DFT results

According to r2SCAN+rVV10, ZnAlAsSe (R3m) has a magnetic moment of 0.0 μB/atom.
According to r2SCAN+rVV10, monoclinic gadolinium oxide (remark: the magnetic order is undecided) has a magnetic moment of 0.0 μB/atom.
According to DFT (r2SCAN), Zn16O15Se (Cm) has a magnetic moment of 0.0 μB/atom.
At the r2SCAN+rVV10 level, Na2SeO4 (Fddd) shows a magnetic moment of 0.0 μB/atom.
According to r2SCAN+rVV10, the lead cobalt tin telluride Pb$_{3}$CoSn$_{12}$Te$_{16}$ (R3m) has a magnetic moment of 0.0 μB/atom.
According to r2SCAN+D4, GaSiSe (R3m) has a magnetic moment of 0.0 μB/atom.
At the DFT (r2SCAN) level, MgAlO(PO$_{4}$) (P2$_{1}$/c) shows a magnetic moment of 0.0 μB/atom.
At the DFT (r2SCAN) level, intermetallic Li$_{2}$AcCu$_{9}$ (R-3m) shows a magnetic moment of 0.0 μB/atom.
At the hybrid DFT (HSE06) level, K2Ti4O9 (C2/m) shows a magnetic moment of 0.0 μB/atom.
According to r2SCAN+rVV10, Cs$_{2}$(SH)I (P2$_{1}$/m) has a magnetic moment of 0.0 μB/atom.
According to hybrid DFT (HSE06), CaVSiO$_{5}$ (P2$_{1}$/c) has a magnetic moment of 0.0 μB/atom.
According to DFT (r2SCAN), La3AlSe6 (Cmc21) has a magnetic moment of 0.0 μB/atom.
At the DFT (r2SCAN) level, intermetallic Zr$_{2}$Ni$_{2}$Ag (P4/mbm) shows a magnetic moment of 0.0 μB/atom.
According to DFT (r2SCAN), SrLaZnRuO6 (Pc) has a magnetic moment of 0.0 μB/atom.
At the hybrid DFT (HSE06) level, bismuth metasilicate (Cmc2$_{1}$) shows a magnetic moment of 0.0 μB/atom.
According to r2SCAN+U, the platinum chromium tantalum oxide Pt$_{2}$CrTaO$_{8}$ (Immm) has a magnetic moment of 0.0 μB/atom.